Simulation summary

YPd3 in P63/mmc; r²SCAN; mean Bader basin volume (Y) 13.4 Å³; mean Bader basin volume (Pd) 18.6 Å³
V3GeN in Cmcm, no. 63; r²SCAN; volume 11.7 Å³/atom
Sc2FeCo3 in P63/mmc; r²SCAN; computed band gap 0.00 eV
Fe2ZnBa3O9 in P-3m1, no. 164; r2SCAN+U; elastic constant (C11) 237 GPa; elastic constant (C12) 84.7 GPa; elastic constant (C13) 65.4 GPa; elastic constant (C33) 247 GPa; elastic constant (C44) 58.4 GPa; elastic constant (C14) 24.2 GPa
C6H4B2Cl6N2Se in C2/c; r2SCAN+rVV10; electron mass (along c) 13 m_e; electron mass (along b) 19 m_e; electron mass (normal to the bc plane) 37 m_e
Ca2PbSnCl8 in P2/m; r2SCAN shifted to the HSE06 gap + spin-orbit coupling; refractive index at 589 nm (at 36° from c) 1.94; refractive index at 589 nm (at 36° from a) 1.96; refractive index at 589 nm (along b) 1.98
leiteite ZnAs2O4; HSE; computed band gap 4.84 eV
MnTa5 in C2/m, no. 12; r²SCAN; states at Fermi level with spin-orbit coupling 0.93 per eV per atom; cohesive energy with spin-orbit coupling 6.79 eV/atom
SnMgN in C2/m, no. 12; HSE; computed band gap 0.00 eV
AgCs4Br2Cl in P2/m, no. 10; HSE; computed band gap 2.61 eV
ordered Sn0.5Ge0.5Te in Pnma, no. 62; r2SCAN+rVV10 (remark: elastically unstable); density 5.51 g/cm³
Al3RuLa2 in P63/mmc, no. 194; r²SCAN; mean Bader basin volume (La) 22.4 Å³; mean Bader basin volume (Ru) 28.7 Å³; mean Bader basin volume (Al) 17.8 Å³
HgYTlF6 in P312, no. 149; r²SCAN; nearest neighbours (Y–F) 2.18 Å; nearest neighbours (Hg–F) 2.32 Å; nearest neighbours (Tl–F) 2.79 Å
USr2Tl3Te6 in C2/m, no. 12; r2SCAN+rVV10 shifted to the HSE06 gap; refractive index at long wavelengths 3.22; electronic permittivity 10.4; refractive index at 589 nm 3.00; birefringence at long wavelengths 0.225; birefringence at 589 nm 0.349; onset of direct absorption at 1 per μm 0.94 eV
V4C3S in P63/mmc, no. 194; r²SCAN; states at the Fermi level 0.37 per eV per atom
In2Ca3N4 in C2/c, no. 15; r²SCAN; volume 15.7 Å³/atom
C10H5F3N4S in P-1; r2SCAN+rVV10; electrons per atom (filled shells, C 2p) 2.4; band centre from the valence band top (filled shells, C 2p) -5.89 eV; electrons per atom (filled shells, H 1s) 0.6; band centre from the valence band top (filled shells, H 1s) -6.26 eV; electrons per atom (filled shells, N 2p) 3.6; band centre from the valence band top (filled shells, N 2p) -4.17 eV
BeAg2GeS4 in I-4, no. 82; r²SCAN; quadrupole coupling size (Ge) 1.40 MHz; highest NQR line (Ge) 0.233 MHz; field gradient Vzz (S) 13.1 ×10²¹ V/m²; field gradient's asymmetry (S) 0.31; quadrupole coupling size (S) 22.0 MHz; highest NQR line (S) 11.2 MHz
NbTaSr2O6 in Fm-3m, no. 225; r²SCAN; mean interband ε2 from 800 to 2500 nm 0.17
Na2UP2O8 in P-3, no. 147; r2SCAN+U; net magnetic moment 0.15 μB/atom
ordered Mg0.25Hg0.75Te in P-43m, no. 215; GW (G₀W₀@r2SCAN); computed band gap 0.80 eV
glaserite-type Rb3LuP2O8; HSE; computed least direct gap 6.74 eV; computed band gap with spin-orbit coupling 6.52 eV
AlAuLa in Imm2, no. 44; r²SCAN; unscreened plasma energy of free electrons 2.98 eV; least unscreened plasma energy over polarisations 2.67 eV; lowest plasmon 12.27 eV; sunlight absorbed by an opaque piece 44 %; daylight through a 10 nm film 25 %; width of hyperbolic range 0.00 eV
PuBr2Cl6 in C2/c, no. 15; r2SCAN+rVV10; effective density of valence states at 300 K 3.5e+20 per cm³; distance to the next valence band of its spin 0.17 eV; distance to the valence top of the other spin 0.00 eV